Calculated properties

CaMoSbO6 [C2/c] by r²SCAN+U → Mo 4d orbital occupancy per atom 3.4, occupied Mo 4d band centre relative to the VBM -4.56 eV, Sb 5s orbital occupancy per atom 0.7, occupied Sb 5s band centre relative to the VBM -8.59 eV, Sb 5p orbital occupancy per atom 1.0, occupied Sb 5p band centre relative to the VBM -5.64 eV
tetragonal AuGa$_{2}$Te$_{4}$ [P$\bar{4}$2m, tetragonal] by r²SCAN+rVV10 → imaginary dielectric function ε$_{2}$ (interband only) at 0.5 eV 9.5, imaginary dielectric function ε$_{2}$ (interband only) at 0.75 eV 4.3, imaginary dielectric function ε$_{2}$ (interband only) at 1 eV 2.8, imaginary dielectric function ε$_{2}$ (interband only) at 1.25 eV 2.7, imaginary dielectric function ε$_{2}$ (interband only) at 1.5 eV 2.5, imaginary dielectric function ε$_{2}$ (interband only) at 2 eV 3.8
cubic Mg$_{6}$Pd$_{7}$Al$_{16}$ [Fm$\bar{3}$m, cubic] by r2SCAN → unscreened free-carrier plasma energy ħω_p 3.34 eV, position of the lowest plasmon resonance 15.77 eV, −ε$_{1}$/ε$_{2}$ at 633 nm 0.48, solar absorptance at zero transmittance 34 %, visible transmittance T$_{vis}$ at a film thickness of 10 nm 21 %, ⟨ε$_{2}$^inter⟩ (800–2500 nm) 49
tetragonal Sr$_{2}$MnCu$_{3}$Ge$_{4}$ [P$\bar{4}$m2, tetragonal] by r2SCAN → heat of formation -0.39 eV atom⁻¹
rhombohedral La$_{3}$Mg$_{7}$Ag$_{2}$ [R$\bar{3}$m, rhombohedral] by r2SCAN → Drude plasma frequency 3.25 eV, root-mean-square Fermi velocity 3.63 ×10⁵ m/s, ρλ 17.9 ×10⁻¹⁶ Ω m², lowest plasma frequency ω$_{p}$ 3.13 eV, maximum Drude plasma frequency 3.47 eV, resistivity × MFP along the best axis 16.7 ×10⁻¹⁶ Ω m²
tetragonal Li$_{2}$BeTiO$_{4}$ [I$\bar{4}$, tetragonal] by r2SCAN → heat of formation -2.82 eV atom⁻¹
monoclinic C$_{14}$H$_{4}$N$_{4}$O$_{2}$S$_{2}$ [P2$_{1}$/c, monoclinic] by r²SCAN+rVV10 → effective mass of electrons 4.60 m_0
Fe3O2(BO3) [Pbam] by r²SCAN+U shifted to the HSE06 gap → long-wavelength index of refraction 2.17, ion-clamped dielectric constant 4.69, index of refraction n for 589 nm light 1.84, long-wavelength birefringence 0.214, optical birefringence at 589 nm 0.773, photon energy hν at the 1 per micron onset of direct absorption 1.55 eV
tetragonal ScNi$_{4}$Ga$_{8}$ [I4/mmm, tetragonal] by r2SCAN → computed E$_{g}$ 0.00 eV
tetragonal TaNi$_{3}$Pt$_{4}$ [I4/mmm, tetragonal] by r2SCAN → V$_{zz}$ at the Ta nucleus -10.7 ×10²¹ V/m², asymmetry parameter η of the Ta EFG tensor 0.05, absolute value of eQV_zz/h at the tantalum nucleus 823 MHz, highest NQR transition frequency for Ta 176 MHz
monoclinic NaTi$_{2}$O$_{2}$(AsO$_{4}$) [C2/c, monoclinic] by r2SCAN → O 2p orbital occupancy per atom 4.9, occupied O 2p band centre relative to the VBM -2.87 eV
Pd4AuSb [C2/m] by r2SCAN → electronic DOS at the Fermi energy 0.45 per eV per atom